Calculated properties

We ran scalar-relativistic r²SCAN on an isolated neutral P–Ir atom pair (unrestricted formalism, lowest electronic state obtained) and found that its ⟨S^2⟩ at 0.6 Å separation is 2.01, its ⟨S^2⟩ at 0.7 Å separation is 2.01, its ⟨S^2⟩ at 0.8 Å separation is 2.01, its ⟨S^2⟩ at 0.9 Å separation is 2.02, its ⟨S^2⟩ at 1 Å separation is 2.01 and its ⟨S^2⟩ at 1.1 Å separation is 2.01.